Computed values

At the PBEsol level, Zr6AlN (R-3) shows a bulk modulus of 114 GPa.

At the SevenNet-0 (machine-learned potential) level, tetragonal ordered K1.5Na0.5Te (P-4m2, tetragonal) shows a bulk modulus of 14 GPa.

At the PBEsol level, rhombohedral CoZrGe2Si2 (R3m, rhombohedral) shows a bulk modulus of 137 GPa.

At the PET-OMat-S (machine-learned potential) level, triclinic Hg2Cd2BeTe5 (P1, triclinic) shows a bulk modulus of 37 GPa.

At the PBEsol level, Zr3NbTi4Ge4 (Amm2) shows a bulk modulus of 144 GPa.

According to SevenNet-0 (machine-learned potential), hexagonal PtSrO3 (P6_322, hexagonal) has a bulk modulus of 85 GPa.

At the PET-OMat-S (machine-learned potential) level, orthorhombic Ru3NbTa (Cmcm, orthorhombic) shows a bulk modulus of 221 GPa.

According to PBEsol, tetragonal Zn2Sr3K (P4mm, tetragonal) has a bulk modulus of 15 GPa.

According to PET-OMAD-S (machine-learned potential), orthorhombic AlIn5P6 (Pmm2, orthorhombic) has a bulk modulus of 67 GPa.

According to SevenNet-0 (machine-learned potential), rhombohedral InRbC2O6 (R-3, rhombohedral) has a bulk modulus of 37 GPa.

According to PBEsol, hexagonal AlZrHf (P6_3/mmc, hexagonal) has a bulk modulus of 114 GPa.

According to MACE-MPA-0 (machine-learned potential), orthorhombic Al3CuNiRh (Amm2, orthorhombic) has a bulk modulus of 147 GPa.